DFT results

Within RPBE, Si diffusion along the coincidence interface of Rh(111) with O-terminated α-quartz SiO2(0001) (matched at 13:4 surface cells, rotated by 13.9°, SiO2 strained by -1.5% and -1.5%) (remark: the same calculation in r2SCAN missed its lab check; an idealized interface; metastable, as the host can rebuild around the defect) is found to have an energy of the Si interstitial or interstitialcy above the most stable state of Si there of 1.79 eV.